| formula | system | functional | remark | A<sub>iso</sub>(⁶⁹Ga) [MHz] | axial hyperfine coupling constant b of ⁶⁹Ga (with A∥ = a + 2b) [MHz] |
|---|---|---|---|---|---|
| gallium nitride | vacancy-In pair (VGa–InGa), charge 0, spin 3/2, about Cs symmetry, nucleus: Ga with 4 N at 1.92 to 1.94 Å, 1.94 Å from the atom with the most spin, mean of 2 alike | HSE06 | the isotropic part lacks core polarization | -33.3 | -0.32 |